Calculated properties

| crystal | space group | theory | total magnetic moment per atom [Bohr magnetons per atom] |
|---|---|---|---|
| RbSnF3 | R-3 | rev-vdW-DF2 | 0.00 |
| InGeSe3 | R-3 | DFT-r2SCAN | 0.00 |